crystal  system  functional  remark  result
Be substituted at the Ta position in non-crystalline Ta4N5  mean over sites  PBEsol on r2SCAN geometries  not checked against measurements; a learned potential made the glass; some hops differ from the host atom's; only 1 site gave a value; sites were chosen for an easy hop of the host's atom  vacancy binding energy, Eb, with a neighbouring Ta vacancy (positive if attractive) 0.15 eV
V substituted at the Ta position in non-crystalline TaB2  mean over sites  DFT-r2SCAN  not checked against measurements; a learned potential made the glass; sites were chosen for an easy hop of the host's atom  vacancy binding energy, Eb, with a neighbouring Ta vacancy (positive if attractive) -0.17 eV; ΔE‡ for the hop into a neighboring Ta vacancy 1.22 eV; vacancy-assisted diffusion activation energy measured from the Ta self-diffusion value (difference of migration barriers, less the binding to the vacancy) -0.50 eV
Ga substituted at the Ta position in non-crystalline TaB2  mean over sites  DFT-r2SCAN  not checked against measurements; a learned potential made the glass; only 2 sites gave a value; sites were chosen for an easy hop of the host's atom  vacancy binding energy, Eb, with a neighbouring Ta vacancy (positive if attractive) 0.32 eV
Pt on Ta's site in amorphous Ta75Si25  mean over sites  RPBE on r2SCAN geometries  not checked against measurements; a learned potential made the glass; sites were chosen for an easy hop of the host's atom  vacancy binding energy, Eb, with a neighbouring Ta vacancy (positive if attractive) 0.18 eV; ΔE‡ for the hop into a neighboring Ta vacancy 0.87 eV; vacancy-assisted diffusion activation energy measured from the Ta self-diffusion value (difference of migration barriers, less the binding to the vacancy) 0.23 eV